{"compound": "(010)-oriented WCrO4 surface", "space_group": "Cmmm", "system": "slab thickness = 6.7 Å", "method": "PBEsol+DMFT", "remark": "not the ground state", "largest persistent d-electron local moment in the paramagnet [μ_B]": 3.736, "largest unscreened (instantaneous) d-shell local moment [μ_B]": 3.827}
{"compound": "Ru5Ni3Ir3Co", "space_group": "Imm2", "method": "PBEsol+DMFT", "largest persistent d-electron local moment in the paramagnet [μ_B]": 0.709, "largest unscreened (instantaneous) d-shell local moment [μ_B]": 1.626, "quasiparticle mass enhancement factor m*/m_b": 1.431}